1. Nb adatom on Ru(0001): r2SCAN+rVV10 (remark: the program warned about an electronic state) distance to the nearest Ru atom (at the easiest hop's saddle) 2.31 Å, height above the clean surface's outermost atom (at the easiest hop's saddle) 1.82 Å, Bader charge (at the easiest hop's saddle) 0.87 e, magnitude of its Hirshfeld spin moment (at the easiest hop's saddle) 0.00 μB